Simulation summary

crystal, theory, remark, log10 of the forward rate constant in s⁻¹ at 200 °C, log10 of the forward rate constant in s⁻¹ at 300 °C, log10 of the forward rate constant in s⁻¹ at 400 °C, "common logarithm of the rate constant of the back reaction in s⁻¹ per site, at 300 °C and unit coverages"
reaction Ti(CH3CH(CH3)O)3(CH3C(CH3)O)* → Ti(CH3CH(CH3)O)3* + CH3C(CH3)O* on Al-terminated γ-TiAl(110), harmonic transition-state theory on optB88-vdW//rev-vdW-DF2, "the same calculation in rev-vdW-DF2 missed its lab check on barriers; the barrier may be too low, as DFT didn't follow the whole path", 2.1, 4.1, 5.5, 2.9